With DFT-PBEsol, we obtain for ZnHg3SeTe3 (#160) (remark: without LO-TO splitting) a highest optical phonon frequency at Γ of 180 cm-1. Calculations on TaAgCo4 (F-43m) with hybrid DFT (HSE06) (remark: doubtful: the run may have ended in a false, metastable or unconverged electronic or spin state; without LO-TO splitting) yield a highest optical phonon frequency at Γ of 281 cm-1. Calculations on Mg2PtZn (P63/mmc) with DFT-PBEsol (remark: without LO-TO splitting) yield a highest optical phonon frequency at Γ of 332 cm-1. With DFT-PBEsol, we obtain for Ti2N2O (#139) (remark: without LO-TO splitting) a highest optical phonon frequency at Γ of 772 cm-1.